TiN(111) with a full NH adlayer extending the nitrogen sublattice, Mg atom (in C5H5Mg; bonded to 5 C, and to 3 N of the surface) of the adsorbed product of the step N-H* + MgCp2 → N-Mg(C5H5)* + CpH, adsorbate coverage of 1.08 per nm²
functional: r2SCAN+rVV10
remark: an idealized termination; the product may have lower forms
shortest bond length Mg-C: 2.37 Å
longest bond length Mg-C: 2.41 Å
shortest bond length Mg-N (to the surface): 2.07 Å
longest bond length Mg-N (to the surface): 2.18 Å
height above the adsorbate-free surface's top heavy atom: 1.3 Å